1. adsorbed CH$_3$ on a fluorinated α-Al$_2$O$_3$ (0001) surface carrying 15.3 bridging F atoms per nm², intact molecule, surface coverage 0.73 nm^-2: r²SCAN+rVV10 closest-contact distance between adsorbate C and surface Al atoms not bonded to each other 3.63 Å, largest C-H bond length change upon adsorption 0.001 Å